{"formula": "(10-11)-oriented hexagonal lithium iron germanide LiFe6Ge6 surface", "sg": "#191", "xc": "r2SCAN", "surface energy [J/m²]": 1.4}